First-principles data

bare monoclinic HfO2(001), Si atom (bonded to 3 C and Cl) of intact adsorbed SiMe3Cl, coverage 0.95 per nm² by r2SCAN+rVV10 (remark: the surface is metastable, as it has a lower form; at best metastable, as a reacted form is lower; a bond of the surface opens) -> length of the shortest silicon–carbon bond 1.84 Å, largest bonded Si–C distance 1.85 Å, internuclear distance of the silicon-chlorine bond 2.19 Å, z − z(top heavy atom of the adsorbate-free surface) 2.8 Å